First-principles data

According to r²SCAN, an O atom (bonded to 1 In and 2 Zn; to 1 In, 1 Ga and 2 Zn without the defect; 2.60 Å from the defect) at interstitial H (charge +1; as a hydroxyl; nearest metals Zn at 2.3 Å, Ga at 2.5 Å, Zn at 2.5 Å, In at 2.7 Å and Ga at 2.9 Å) in amorphous mixed oxide of indium, gallium and zinc in the atomic proportions 2:1:2 (remark: such values missed their lab check; a learned potential made the glass) has a ¹⁷O quadrupolar coupling constant C_Q of -2.74 MHz and an EFG asymmetry parameter η of 0.42.

At the r²SCAN level, an O atom (bonded to 2 In and 1 Ga; to 2 In and 2 Ga without the defect; 3.26 Å from the defect) at two interstitial H from a split H2 (charge 0; as one H on metal and a hydroxyl; the metals nearest to either H are In at 1.7 Å, Ga at 2.5 Å, In at 2.7 Å, In at 2.8 Å and In at 3.0 Å) in amorphous In-Ga oxide (In:Ga = 2:1) (remark: such values missed their lab check; a learned potential made the glass; the sign means little, as η is near 1) shows a ¹⁷O quadrupolar coupling constant C_Q of 2.65 MHz and an EFG asymmetry parameter η of 0.99.

At the HSE06 on r2SCAN geometries level, an O atom (bonded to 2 Ga and 1 Zn at 1.84 to 2.03 Å) in amorphous mixed oxide of indium, gallium and zinc in the atomic proportions 2:3:1 (non-defective cell, melt-quench realization 5) (remark: such values missed their lab check; a learned potential made the glass) shows a ¹⁷O quadrupolar coupling constant C_Q of 6.49 MHz.

At the r²SCAN level, an O atom (bonded to 1 In and 3 Zn; 3.13 Å from the defect) at an O vacancy holding one H (charge +1; as H on metal; the missing O was bonded to 2 In and 2 Zn; nearest metals Zn at 1.9 Å, In at 2.3 Å, Zn at 2.6 Å, In at 2.7 Å and Zn at 3.1 Å) in a-InZnO (In:Zn = 1:2) (remark: such values missed their lab check; a learned potential made the glass) shows a ¹⁷O quadrupolar coupling constant C_Q of -3.15 MHz and an EFG asymmetry parameter η of 0.87.

According to HSE06 on r2SCAN geometries, an O atom (bonded to 3 In and 1 Zn; 2.73 Å from the defect) at an O vacancy holding two H (charge +2; as one H on metal and a hydroxyl; the missing O was bonded to 2 In and 2 Zn; nearest metals Zn at 2.2 Å, In at 2.2 Å, Zn at 2.3 Å, In at 2.6 Å and In at 2.9 Å) in a-InZnO (In:Zn = 2:1) (remark: such values missed their lab check; a learned potential made the glass; includes a lasting rearrangement of the glass) has a ¹⁷O quadrupolar coupling constant C_Q of 1.67 MHz.

At the HSE06 on r2SCAN geometries level, an O atom (bonded to 2 In, 1 Ga and 1 Zn at 1.88 to 2.62 Å) in amorphous mixed oxide of indium, gallium and zinc in the atomic proportions 3:2:1 (non-defective cell, melt-quench realization 4) (remark: such values missed their lab check; a learned potential made the glass) shows a ¹⁷O quadrupolar coupling constant C_Q of 3.32 MHz.

According to r²SCAN, an O atom (bonded to 4 In at 2.08 to 2.50 Å) in amorphous In-Zn oxide (In:Zn = 5:1) (defect-free, quenched sample 6) (remark: such values missed their lab check; a learned potential made the glass) has a ¹⁷O quadrupolar coupling constant C_Q of 3.47 MHz and an EFG asymmetry parameter η of 0.76.

According to LAK on r2SCAN geometries, an O atom (bonded to 1 In, 1 Ga and 2 Zn; 3.99 Å from the defect) at interstitial H (charge -1; as a hydroxyl; nearest metals Zn at 2.2 Å, Zn at 2.4 Å, In at 2.5 Å, Zn at 2.7 Å and In at 2.7 Å) in amorphous mixed oxide of indium, gallium and zinc in the atomic proportions 5:1:6 (remark: such values missed their lab check; a learned potential made the glass; it may ionize in a larger cell; metals trap two of the electrons, and in HSE06 such forms are almost never as stable as charge +1) has a ¹⁷O quadrupolar coupling constant C_Q of -1.81 MHz.

At the HSE06 on r2SCAN geometries level, an O atom (bonded to 2 Ga and 1 Zn; 3.63 Å from the defect) at an O vacancy holding two H (charge +2; as one H on metal and a hydroxyl; the missing O was bonded to 2 Ga and 1 Zn; nearest metals Ga at 1.7 Å, Zn at 2.0 Å, Ga at 2.5 Å, Zn at 2.9 Å and Ga at 3.1 Å) in a-GaZnO (Ga:Zn = 2:1) (remark: such values missed their lab check; a learned potential made the glass; includes a lasting rearrangement of the glass) shows a ¹⁷O quadrupolar coupling constant C_Q of 6.16 MHz.

At the HSE06 on r2SCAN geometries level, an O atom (bonded to 2 Ga and 2 Zn; 3.75 Å from the defect) at interstitial H (charge +1; as a hydroxyl; nearest metals Zn at 2.4 Å, Ga at 2.5 Å, In at 2.7 Å, Zn at 2.8 Å and Zn at 2.9 Å) in amorphous In-Ga-Zn oxide (In:Ga:Zn = 1:2:1) (remark: such values missed their lab check; a learned potential made the glass) shows a ¹⁷O quadrupolar coupling constant C_Q of 3.51 MHz.

At the LAK on r2SCAN geometries level, an O atom (bonded to 1 In and 2 Ga; 3.82 Å from the defect) at interstitial H (charge -1; as H on metal; nearest metals Ga at 1.6 Å, In at 2.3 Å, Ga at 3.0 Å, In at 3.1 Å and Ga at 3.2 Å) in a-InGaO (In:Ga = 1:5) (remark: such values missed their lab check; a learned potential made the glass; usually not the lowest form at this charge) shows a ¹⁷O quadrupolar coupling constant C_Q of 3.41 MHz.

At the r²SCAN level, an O atom (neighbours Zn at 1.86 Å (which has 3 O), Zn at 1.97 Å (4 O), Zn at 2.05 Å (3 O), Zn at 2.07 Å (4 O); 2.51 Å from the defect) at an O vacancy holding two H (charge 0; as two H on metals; the missing O was bonded to 2 In and 2 Zn; nearest metals In at 2.2 Å, In at 2.2 Å, Zn at 2.4 Å, Zn at 3.1 Å and Zn at 3.1 Å) in amorphous mixed oxide of indium, gallium and zinc in the atomic proportions 2:1:3 (remark: such values missed their lab check; a learned potential made the glass) shows a ¹⁷O quadrupolar coupling constant C_Q of -1.27 MHz and an EFG asymmetry parameter η of 0.78.

According to HSE06 on r2SCAN geometries, an O atom (bonded to 3 In and 1 Ga at 1.96 to 2.44 Å) in a-InGaO (In:Ga = 3:1) (non-defective cell, melt-quench realization 7) (remark: such values missed their lab check; a learned potential made the glass) has a ¹⁷O quadrupolar coupling constant C_Q of -3.30 MHz.

At the HSE06 on r2SCAN geometries level, an O atom (bonded to 1 In, 1 Ga and 2 Zn at 1.93 to 2.23 Å) in amorphous mixed oxide of indium, gallium and zinc in the atomic proportions 5:1:3 (non-defective cell, melt-quench realization 5) (remark: such values missed their lab check; a learned potential made the glass) shows a ¹⁷O quadrupolar coupling constant C_Q of -3.27 MHz.

According to r²SCAN, an O atom (bonded to 1 In, 2 Ga and 1 Zn at 1.91 to 2.28 Å) in amorphous mixed oxide of indium, gallium and zinc in the atomic proportions 1:1:4 (non-defective cell, melt-quench realization 6) (remark: such values missed their lab check; a learned potential made the glass) has a ¹⁷O quadrupolar coupling constant C_Q of 2.49 MHz and an EFG asymmetry parameter η of 0.69.

According to LAK on r2SCAN geometries, an O atom (bonded to 1 In and 3 Zn; 3.94 Å from the defect) at an O vacancy (charge 0; the missing O was bonded to 2 In and 2 Zn; nearest metals In at 1.5 Å, In at 2.0 Å, Zn at 2.5 Å, Zn at 2.9 Å and Zn at 3.0 Å) in a-InZnO (In:Zn = 1:3) (remark: such values missed their lab check; a learned potential made the glass; includes a lasting rearrangement of the glass) has a ¹⁷O quadrupolar coupling constant C_Q of 3.37 MHz.

At the HSE06 on r2SCAN geometries level, an O atom (bonded to 4 Zn; 3.86 Å from the defect) at interstitial H (charge -1; as a hydroxyl; nearest metals Zn at 2.5 Å, Zn at 2.5 Å, Zn at 2.8 Å, Zn at 2.9 Å and Ga at 3.0 Å) in amorphous Ga-Zn oxide (Ga:Zn = 1:5) (remark: such values missed their lab check; a learned potential made the glass; metals trap two of the electrons, and in HSE06 such forms are almost never as stable as charge +1; includes a lasting rearrangement of the glass) shows a ¹⁷O quadrupolar coupling constant C_Q of 3.21 MHz.

At the HSE06 on r2SCAN geometries level, an O atom (bonded to 1 In and 2 Ga; 3.44 Å from the defect) at an O vacancy (charge 0; the missing O was bonded to 3 In and 1 Ga; nearest metals Ga at 1.8 Å, In at 2.0 Å, In at 2.0 Å, In at 2.8 Å and In at 3.6 Å) in a-InGaO (In:Ga = 1:2) (remark: such values missed their lab check; a learned potential made the glass) shows a ¹⁷O quadrupolar coupling constant C_Q of 4.54 MHz.

According to r²SCAN, an O atom (bonded to 2 In and 2 Ga; 3.96 Å from the defect) at interstitial H (charge -1; as a hydroxyl; nearest metals Zn at 2.6 Å, In at 2.9 Å, In at 2.9 Å, Ga at 3.0 Å and In at 3.1 Å) in amorphous mixed oxide of indium, gallium and zinc in the atomic proportions 3:1:1 (remark: such values missed their lab check; a learned potential made the glass; it may ionize in a larger cell; metals trap two of the electrons, and in HSE06 such forms are almost never as stable as charge +1) has a ¹⁷O quadrupolar coupling constant C_Q of 1.62 MHz and an EFG asymmetry parameter η of 0.78.

At the HSE06 on r2SCAN geometries level, an O atom (bonded to 2 In and 2 Zn; 3.15 Å from the defect) at interstitial H (charge +1; as a hydroxyl; nearest metals Zn at 2.3 Å, Ga at 2.5 Å, Ga at 2.6 Å, Zn at 2.7 Å and Ga at 3.1 Å) in amorphous In-Ga-Zn oxide (In:Ga:Zn = 1:3:6) (remark: such values missed their lab check; a learned potential made the glass) shows a ¹⁷O quadrupolar coupling constant C_Q of 2.39 MHz.

At the r²SCAN level, an O atom (neighbours Ga at 1.91 Å (which has 3 O), Zn at 1.97 Å (4 O), In at 2.20 Å (6 O), Zn at 2.24 Å (5 O); 2.88 Å from the defect) at an O vacancy holding one H (charge -1; as H on metal; the missing O was bonded to 1 In, 1 Ga and 1 Zn; nearest metals Zn at 1.7 Å, In at 1.9 Å, Ga at 2.3 Å, Ga at 2.6 Å and Ga at 3.1 Å) in amorphous-phase InGaZnO4 (remark: such values missed their lab check; a learned potential made the glass; it may ionize in a larger cell; metals trap two of the electrons, and in HSE06 such forms are almost never as stable as charge +1) shows a ¹⁷O quadrupolar coupling constant C_Q of -1.50 MHz and an EFG asymmetry parameter η of 0.81.

At the HSE06 on r2SCAN geometries level, an O atom (bonded to 2 In and 1 Zn; to 3 In and 1 Zn without the defect; 3.70 Å from the defect) at an O vacancy with one H 3.6 Å away (charge -1; as H on metal; the missing O was bonded to 1 In and 3 Zn; the metals nearest to the vacant site are In at 2.0 Å, Zn at 2.1 Å, In at 2.4 Å, In at 2.6 Å and Zn at 3.1 Å) in a-InZnO (In:Zn = 1:1) (remark: such values missed their lab check; a learned potential made the glass; it may ionize in a larger cell; metals trap two of the electrons, and in HSE06 such forms are almost never as stable as charge +1; the sign means little, as η is near 1) shows a ¹⁷O quadrupolar coupling constant C_Q of 4.66 MHz.

According to HSE06 on r2SCAN geometries, an O atom (bonded to 1 In, 1 Ga and 1 Zn; 3.51 Å from the defect) at an O vacancy (charge +2; the missing O was bonded to 2 Ga and 1 Zn; nearest metals Ga at 2.0 Å, Ga at 2.3 Å, Ga at 2.6 Å, Zn at 2.7 Å and In at 3.4 Å) in amorphous mixed oxide of indium, gallium and zinc in the atomic proportions 1:4:1 (remark: such values missed their lab check; a learned potential made the glass; includes a lasting rearrangement of the glass) has a ¹⁷O quadrupolar coupling constant C_Q of -3.58 MHz.

At the LAK on r2SCAN geometries level, an O atom (bonded to 3 In; to 3 In and 1 Zn without the defect; 2.58 Å from the defect) at an O vacancy holding one H (charge +1; as H on metal; the missing O was bonded to 3 In; nearest metals In at 2.1 Å, In at 2.2 Å, In at 2.9 Å, In at 3.7 Å and In at 3.7 Å) in amorphous mixed oxide of indium, gallium and zinc in the atomic proportions 4:1:1 (remark: such values missed their lab check; a learned potential made the glass) shows a ¹⁷O quadrupolar coupling constant C_Q of 4.45 MHz.